Calculated properties

| Formula | System | Theory | Remark | lg(k/s⁻¹), adsorbed state → TS, at 800 °C | lg(k/s⁻¹), adsorbed state → TS, at 1000 °C |
|---|---|---|---|---|---|
| H/Si(001)-(2×1), H-covered everywhere but the reaction site | reaction GeH3CH3(g) → GeH2CH3* + H* (dissociative adsorption) at the two atoms of one dimer (bare Si and bare Si), 2.36 nm² cell | transition-state theory on HSE06-D3(BJ)//r²SCAN+rVV10 with a CCSD(T) cluster correction | r2SCAN+rVV10 missed its lab check on barriers | 10.2 | 10.5 |